r2SCAN+rVV10 gives Rb2TeSe4 (C2/m) a theoretical band gap of 1.14 eV.